Simulation summary

Calculations on the reaction [C8H11O2Si]* + Ru(tmm)(CO)3 → [C8H11O2Si]Ru(tmm)(CO)2* + CO (Ru(tmm)(CO)3 = tricarbonyl(trimethylenemethane)ruthenium) at a full inhibitor layer of trimethoxy(phenyl)silane (bound by SiPh(OMe)3 + H* → SiC8H11O2* + CH4O; 2.1 per nm²), less one molecule per cell, on amorphous SiO$_2$ film surface with an areal OH density of 4.1/nm² (slab cell with a surface area of 1.45 nm²) with optB88-vdW//r²SCAN+rVV10 (remark: not checked against measurements; an unconfirmed saddle; one patch of a glass that a learned potential made; the reference layer relaxed to a lower form; the slab has a lower form) yield an E$_{TS}$ − E(separated reactants) of 1.41 eV and an activation barrier from the adsorbed state of 2.40 eV.